crystal & case & theory & Fe–O_OH distance [Å] & shortest bond distance between iron and an aqua ligand [Å] & longest Fe–O(aqua) distance [Å] \\
\hline
neutral complex [Fe(OH)2(H2O)3] in water & distorted trigonal bipyramidal, quintet & B3LYP-D4/C-PCM with no outer waters & 1.947 & 2.182 & 2.299 \\